DFT results

D019 MoCo$_{3}$, Cu dopant on a Mo site, 16.7% Cu | HSE06 (remark: doubtful: the cell isn't fully relaxed) | DOS near E$_{F}$ (about ±0.4 eV) 0.474 states/eV per atom | DOS spin polarization near E$_{F}$ 3.70 % | total magnetization of the cell 36.72 μB | max. atomic spin moment m$_{s}$ 2.151 μB